Computed values

tetragonal SrVO2H in P4/mmm, Mn_V defect, 1 in every 8 substituted
functional: r2SCAN
energy of substitution: 1.19 eV

rhombohedral Sc4Pt2Zn in R-3m, Zr_Sc defect (11-fold site), 1 in every 16 substituted
functional: r²SCAN+SOC
energy of substitution: 0.61 eV

MgCu2SiSTe3 in Cm, Sb substituting for Te (site 1 of 2), 1 in 12
functional: r2SCAN
energy of substitution: 1.26 eV

2H-NbS2, W_Nb defect, 1 in every 8 substituted
functional: PET-OMat-S (machine-learned potential)
remark: doubtful: it includes the strain energy of another functional's geometry
energy of substitution: 0.69 eV

wurtzite-stannite Cu2HgGeS4 in Pmn21, Si substituting for Ge, 1 in 4
functional: PET-OMAD-S (machine-learned potential)
energy of substitution: -0.83 eV

orthorhombic MnAl6 in Cmcm, In_Mn defect, 1 in every 4 substituted
functional: PBEsol
energy of substitution: 3.44 eV

LiNbO3-type MgTiO3, In_Ti defect, 1 in every 8 substituted
functional: r2SCAN
energy of substitution: 7.26 eV

rhombohedral In3Se4 in R-3m, Ca_In defect (3-fold site), 1 in every 12 substituted
functional: r²SCAN+D3(BJ)
remark: doubtful
energy of substitution: -2.72 eV

MoSi2-type Ti2Pd, Ge_Pd defect, 1 in every 9 substituted
functional: PBEsol
energy of substitution: 0.21 eV

orthorhombic TiWCoPt in Pmmm, Ir_Pt defect, 1 in every 8 substituted
functional: HSE06
energy of substitution: 0.24 eV

rhombohedral NaLi2CoF6 in R3, Zn_Li defect (6-fold site), 1 in every 8 substituted
functional: PBEsol
remark: doubtful
energy of substitution: 0.61 eV

rhombohedral Sc3GaO6 in R-3, Ge_Ga defect (site 1 of 2), 1 in every 4 substituted
functional: PET-OMat-S (machine-learned potential)
energy of substitution: 1.18 eV